First-principles data

When Mg2Zn4S3Te3 (space group Cm) is calculated with HSE06 (remark: doubtful: it includes the strain energy of another functional's geometry), the energy of mixing from Mg2STe and Zn2STe in the P3m1 structure is 5.474 meV/atom.